crystal & symmetry & system & method & remark & result \\
\hline
α-cristobalite SiO2(101) surface with 4.9 single silanol groups per nm² & - & band of the C-H stretch of CH bonded to two C and Ru (5 modes per cell) at the reacting site before the step O-Ru(C5H5)* + HCOOH → O-Ru(O2CH)* + CpH (earlier: RuCp2 binds at O-H and loses Cp as CpH), cell area 1.6 nm² & DFT-PBEsol & not checked against measurements; rough, from few k-points & in-plane IR intensity per cell (x + y) 14 km/mol \\
monoclinic HfO2 & - & Hf-site Ca neighboring Hf-site Nb, charge -2, spin 1/2, about C1 symmetry, nucleus: Nb with 7 O at 1.95 to 2.27 Å, part of the defect and with the most spin & PBEsol on HSE06 geometries & - & spin density integrated over the atom's Voronoi cell 0.662 electrons \\
the reaction Pt(CH3)2(CO)2* → Pt(CH3)(CO)2* + CH3* on Si-terminated PtSi(011) (axes b < a < c) precovered with 3.8 N(CH3)2 per nm² & - & 1.58 nm² cell & harmonic transition-state theory on r²SCAN+rVV10//rev-vdW-DF2 & the same calculation in rev-vdW-DF2 missed its lab check on clean surfaces' barriers; may be too fast, as any rise to the separated fragments isn't counted & 200 °C forward rate constant, log10(k/s⁻¹) 8.3; 300 °C forward rate constant, log10(k/s⁻¹) 9.1; 400 °C forward rate constant, log10(k/s⁻¹) 9.7; log10 γ (reaction probability per gas-phase collision with the surface, no blocking by the layer, 300 °C) -0.5 \\
amorphous In-Ga-Zn oxide (In:Ga:Zn = 2:1:1) & - & O atom (bonded to 3 In and 1 Zn; 2.61 Å from the defect) at interstitial H (charge -1; as H on metal; nearest metals In at 1.8 Å, Ga at 1.9 Å, Ga at 2.7 Å, Ga at 3.2 Å and In at 3.2 Å) & DFT (r2SCAN) & such values missed their lab check; a learned potential made the glass; the structure isn't a minimum in HSE06; usually not the lowest form at this charge; includes a lasting rearrangement of the glass & ¹⁷O quadrupole coupling constant (C_Q) 2.34 MHz; electric field gradient asymmetry parameter 0.47 \\
Si dangling bond (backed by one Ge, one O and one Si) with Sb in place of the Si near the interface of SiO2 on Si0.5Ge0.5(001) strained to Si & - & distance from interface 2 into the Si0.5Ge0.5: 0.7 Å & DFT (r2SCAN) & one site in one model; not checked against measurements & passivation reaction energy (negative if exothermic) exchanging atoms with rhombohedral Sb and Si (Fermi level at mid-gap of Si0.5Ge0.5) 0.29 eV \\
bilayer of GaSe-type Ga2SeTe (Te-Ga-Ga-Se from the bottom) on SnSe2 sliding from AbC AbbA to AbC BccB stacking & - & stacking sequence read from the bottom up, capital letters denote anions, lattice-matched by strain & rev-vdW-DF2 & not checked against measurements; rough, as the gap is nearly or fully closed; sensitive to the choice of valence shells & interlayer binding energy (in AbC AbbA stacking) 18.34 meV/Å²; sliding energy barrier per cell from AbC AbbA stacking 25.21 meV per unit cell; area-normalized sliding barrier for sliding away from AbC AbbA stacking 1.922 meV/Å²; E_barrier for interlayer sliding out of AbC BccB stacking 16.67 meV per unit cell; peak interlayer shear stress (out of AbC AbbA stacking) 407 MPa \\
amorphous oxide of In and Ga in the atomic ratio 2:1 & - & O atom (bonded to 3 In; 3.40 Å from the defect) at an O vacancy holding one H (charge +1; as H on metal; the missing O was bonded to 2 In and 1 Ga; nearest metals Ga at 2.0 Å, In at 2.1 Å, In at 2.2 Å, In at 3.4 Å and In at 3.6 Å) & DFT (r2SCAN) & such values missed their lab check; a learned potential made the glass; includes a lasting rearrangement of the glass & ¹⁷O quadrupole coupling constant (C_Q) 5.88 MHz; electric field gradient asymmetry parameter 0.48 \\
tetragonal SrTiO3 & - & Ti-site Ir, charge 0, spin 1/2, about C1 symmetry, nucleus: Ir with 6 O at 1.95 to 2.01 Å, part of the defect and with the most spin & DD-PBE0 on HSE06 geometries & some of the distortion may be the host's own & spin density integrated over the atom's Voronoi cell 0.621 electrons \\
OH/H2O-terminated GaN(0001) (3:1, one adsorbate on each top Ga atom) & - & F atom (in F6Mo; bonded to Mo; accepting an H bond from O; one of 4 alike) of reacted MoF6 (turned into F6MoO (with O from the slab, on Ga)), surface coverage 0.95 nm⁻² & r²SCAN+rVV10 & the slab has an unscreened polarization field; the surface is metastable, as it has a lower form; other products may be lower & r(F-Mo) 1.89 Å; H-to-acceptor distance in the hydrogen bond received from oxygen 1.91 Å; height z (z = 0 at the top heavy atom of the adsorbate-free surface) 2.0 Å \\
HF2⁻-induced cleavage of the Sn-O bond in the Sn(CH3)2(OH)-OSn(OH)2CH3 cluster model of a tin-oxo resist, in aqueous solution & - & 1 M etchant, 3 more waters treated explicitly, bond from the metal to the incoming group forms first & r²SCAN-D4/SMD//B3LYP-D4 & this method missed its lab check; includes the metal's uptake of water; the metal may hold too few waters; forms with a further bridge, which can be much lower, were left out & ΔG of the product complex vs. separated reactants (25 °C) -35.8 kJ/mol \\
V2AlC & P63/mmc & O migration by the interstitial mechanism, at the highest saddle for diffusion in three dimensions, O next to 6 V, host C displaced off the lattice sites & DFT (r2SCAN) & - & QTAIM atomic charge q(O) -1.37 e; volume of the O atom's Bader basin 8.5 Å3 \\
amorphous In2O3 & - & O atom (bonded to 4 In; 3.92 Å from the defect) at an O vacancy with one H 2.8 Å away (charge -1; as H on metal; the missing O was bonded to 4 In; the metals nearest to the vacant site are In at 1.8 Å, In at 2.1 Å, In at 2.1 Å, In at 2.6 Å and In at 3.7 Å) & DFT (r2SCAN) & such values missed their lab check; a learned potential made the glass; it may ionize in a larger cell; metals trap two of the electrons, and in HSE06 such forms are almost never as stable as charge +1 & ¹⁷O quadrupole coupling constant (C_Q) 0.84 MHz; electric field gradient asymmetry parameter 0.65 \\